Calculated properties

Crystal & Space group & Functional & Remark & Energy of mixing from CdZn5O6 and CdMg5O6 in the Cm structure [meV/atom] \\
\hline
CdMg4ZnO6 & Cm & DFT-LDA & doubtful: it includes the strain energy of another functional's geometry & -2.167 \\